RPBE//r2SCAN+rVV10 run on alpha-AlF3 (01-12) slab with one surplus AlF3 formula unit on the surface, reaction Al* + 3 F* + 2 H(Me2amd)(g) → AlF(Me2amd)2(g) + 2 HF(g) (Me2amd = N,N'-dimethylacetamidinate) at the added Al atom (originally bonded to 5 F), 1.92 nm² cell (remark: r2SCAN+rVV10 missed its lab check on which materials etch) finished: overall reaction energy per removed atom = 2.35 eV
GGA-PBEsol run on perovskite CaTiO3, (110) film clamped to the lattice of SrRuO3, space group Pna21, pseudocubic axes a ≤ b (remark: the same calculation in PBEsol on the r2SCAN+rVV10 structure missed its lab check) finished: optical dielectric constant along the a axis = 6.13, b-axis optical permittivity = 6.13, optical dielectric constant along the c axis = 5.69
LAK on r2SCAN geometries run on low-density a-InGaZnO4 (ρ = 5.53 g/cm³), O atom (neighbours Ga at 1.82 Å (which has 3 O), Zn at 1.98 Å (4 O), In at 2.14 Å (5 O); 2.84 Å from the defect) at an O vacancy (charge +1; the missing O was bonded to 1 In and 2 Ga; nearest metals Ga at 1.7 Å, In at 2.2 Å, Ga at 2.5 Å, Zn at 3.0 Å and Ga at 3.5 Å) (remark: a learned potential made the glass; it may ionize in a larger cell; this form is never the stable one in HSE06) finished: integrated s spin density within the atom's PAW sphere = 0.004 electrons, p-projected spin density integrated over the atomic PAW sphere = 0.063 electrons
HSE run on La_Zr substitutional defect in the TiN(001)/m-ZrO2(010)/TiN(001) heterostructure with 5.5 O/nm² in excess, 8.5 Å from the electrode's outer plane at interface 1, in the monoclinic ZrO2, at a site bonded to 7 O, 9.2×10¹³ per cm² (remark: one site in one model; a hybrid's energy for a metal is a doubtful reference; not checked against measurements) finished: defect formation energy (DFE) at the electrode's EF, w.r.t. La(dhcp) and Zr(hcp) = 1.21 eV